crystal & symmetry & method & net magnetization [μ_B/atom] \\
\hline
monoclinic Ti$_4$TaW$_5$N$_{10}$ (titanium tantalum tungsten nitride) & Cm, monoclinic & r2SCAN meta-GGA & 0.00 \\
monoclinic KNaSr$_4$Si$_4$P$_2$N$_{12}$ & P2$_1$, monoclinic & GGA-PBEsol & 0.00 \\
rorisite (CaClF) & P4/nmm & r2SCAN meta-GGA & 0.00 \\
cubic Sc$_6$Cu$_{16}$Si$_7$ (scandium copper silicide) & Fm-3m, cubic & DFT-LDA & 0.00 \\